Computed values

ωB97M-V/SMD//B3LYP-D4 with no outer waters predicts that [Sb(H<sub>3</sub>SiO<sub>4</sub>)<sub>2</sub>(OH)(H<sub>2</sub>O)](aq) (seesaw, singlet, ligand bound by 2 O, protonated at O ×6; ligand, in any protonation state: silicate) has a lowest Wiberg bond order from Sb to the ligand's O of 0.59, a highest Wiberg bond order from Sb to the ligand's O of 0.62, a Wiberg bond order from Sb to hydroxide of 0.67 and a Wiberg bond order from Sb to water of 0.16.